When PaOs3 (Pm-3m, No. 221) is calculated with DFT-PBEsol, the magnetic moment per atom is 0.00 μ_B/atom.